| Compound | Space group | Case | observed | Functional | Computed band gap E$_{g}$ [eV] |
|---|---|---|---|---|---|
| rhombohedral InLaS$_{2}$ | R$\bar{3}$m | at 1 GPa | - | HSE06 | 2.03 |
| tetragonal WK$_{4}$O$_{5}$ | I4 | +2% biaxial strain in the (110) plane, other dimensions held | - | HSE06 | 4.54 |
| tetragonal In$_{3}$Ir$_{4}$Fe | P4/mmm | on the lattice of FeIr4Al3 | - | HSE06 | 0.00 |
| monoclinic IrGe | P2$_{1}$/c | - | IrGe (B13, MnP type, Pnma): band gap 0 eV (a metal, no gap) | HSE12s | 0.00 |
| C12H11Cl3CoN6 | P-1 | at 2 GPa | - | HSE06+D3(BJ) | 3.68 |
| Sc2Fe2CSn2 | C2/m | spins ferromagnetic | - | LDA | 0.00 |
| cubic SnBa$_{6}$O$_{8}$ | Fm$\bar{3}$m | - | - | r²SCAN | 1.88 |
| monoclinic In$_{4}$S$_{2}$Se$_{3}$Te | Pm | at 1.5 GPa | - | HSE06+D3(BJ) | 0.48 |